First-principles data

At the r²SCAN+U level, triclinic CaCu(CO$_{3}$)$_{2}$ in P$\bar{1}$, #2 shows a site-resolved magnetic moment (Cu) of 0.74 Bohr magnetons.